DFT results

r²SCANh gives TlAg$_{47}$S$_{24}$ (Pm) a volume per atom of 20.6 Å3/atom.